First-principles data

Cu2InGaTe4 (space group I-42m), Ge substituting for Ga, 1 in 4 by optB88-vdW (remark: doubtful: it includes the strain energy of another functional's geometry) => substitution energy 1.01 eV
wolframite-type InTaO<sub>4</sub>, Re-on-Ta substitution, sublattice concentration 1/4 by PBEsol => substitution energy 5.72 eV
Mg<sub>2</sub>Cd<sub>2</sub>HgTe<sub>5</sub> (space group #8), I-on-Te substitution (next to 2 Hg and 2 Mg), sublattice concentration 1/15 by mBEEF (remark: doubtful: it includes the strain energy of another functional's geometry) => substitution energy 0.62 eV
Au<sub>2</sub>InAl<sub>3</sub> (space group #115), Mg-on-In substitution, sublattice concentration 1/4 by vdW-DF3-opt2 => substitution energy -0.62 eV
Pd<sub>2</sub>In<sub>3</sub> (space group #164), Ca-on-In substitution (11-fold site), sublattice concentration 1/18 by HSE06 => substitution energy -0.10 eV
CaMg<sub>2</sub>Ir (space group #63), Pb-on-Mg substitution, sublattice concentration 1/16 by optB88-vdW (remark: doubtful: it includes the strain energy of another functional's geometry) => substitution energy 0.34 eV
LaZr<sub>2</sub>NiN<sub>4</sub> (space group #63), Co-on-Ni substitution, sublattice concentration 1/4 by r2SCAN => substitution energy -0.25 eV
VNi<sub>3</sub>Se<sub>4</sub> (space group #215), Pt-on-Ni substitution, sublattice concentration 1/12 by MACE-MPA-0 (machine-learned potential) => substitution energy 0.32 eV
ScIn3Ga4N8 (space group Pm), As substituting for N (site 8 of 8), 1 in 16 by SevenNet-l3i5 (machine-learned potential) => substitution energy 1.55 eV
CdAs2 (space group I4122), Mn substituting for As, 1 in 16 by r2SCAN+rVV10 => substitution energy 1.87 eV
BaCu<sub>2</sub>P<sub>2</sub> (space group #67), As-on-P substitution (4-fold site), sublattice concentration 1/12 by r2SCAN+SOC (remark: doubtful: it includes the strain energy of another functional's geometry) => substitution energy -0.03 eV
Ga<sub>6</sub>AlP<sub>6</sub>As (space group #160), Hg-on-Ga substitution (site 3 of 6), sublattice concentration 1/18 by r2SCAN => substitution energy 2.06 eV
KInP2S7 (space group C2), Ge substituting for P, 1 in 6 by SCAN+rVV10 (remark: doubtful: it includes the strain energy of another functional's geometry) => substitution energy 1.19 eV
Nb<sub>2</sub>GaC MAX phase, N-on-C substitution, sublattice concentration 1/8 by r2SCAN+D3(BJ) => substitution energy -0.76 eV
Zr<sub>2</sub>ZnSi (space group #5), Mo-on-Zr substitution (next to 3 Si and 4 Zn), sublattice concentration 1/14 by SOGGA (remark: doubtful: it includes the strain energy of another functional's geometry) => substitution energy 1.35 eV
ilmenite-type ZnGeO<sub>3</sub> (space group #148), Mn-on-Ge substitution, sublattice concentration 1/8 by SOGGA (remark: doubtful: it includes the strain energy of another functional's geometry) => substitution energy 0.21 eV
CaB2H8 (space group P42/m), Y substituting for Ca, 1 in 4 by MACE-MPA-0 (machine-learned potential) => substitution energy 0.29 eV
EuCuGa<sub>3</sub> (space group #107), Si-on-Ga substitution (5-fold site), sublattice concentration 1/15 by PET-OMat-S (machine-learned potential) (remark: not the ground state) => substitution energy -0.04 eV
Sn<sub>2</sub>Si<sub>3</sub>C<sub>2</sub>Ge<sub>3</sub> (space group #5), In-on-Sn substitution, sublattice concentration 1/6 by MACE-MPA-0 (machine-learned potential) => substitution energy 0.06 eV
AgAlO<sub>2</sub> (space group #33), Ca-on-Ag substitution, sublattice concentration 1/8 by LDA (remark: doubtful: it includes the strain energy of another functional's geometry) => substitution energy -5.03 eV
Ca<sub>2</sub>Br<sub>3</sub>Cl (space group #6), Bi-on-Ca substitution (next to 5 Br and 1 Cl), sublattice concentration 1/8 by AM05 (remark: doubtful: it includes the strain energy of another functional's geometry) => substitution energy 5.57 eV
Sr<sub>2</sub>CaPt<sub>4</sub>Ga<sub>3</sub> (space group #21), Au-on-Pt substitution (site 3 of 3), sublattice concentration 1/12 by PET-OMat-S (machine-learned potential) => substitution energy 0.38 eV
NbW<sub>3</sub>S<sub>7</sub>Se (space group #8), Sb-on-S substitution (site 4 of 7), sublattice concentration 1/14 by r2SCAN+D3(BJ) => substitution energy 2.73 eV
SnGe<sub>5</sub>Si<sub>2</sub> (space group #82), Pb-on-Sn substitution, sublattice concentration 1/5 by r2SCAN => substitution energy 0.54 eV